First-principles data

Calculations on wurtzite OZn (P6_3mc, #186) with AM05 yield a calculated band gap of 0.81 eV. As measured, it has a band gap of 3.2 eV (bulk).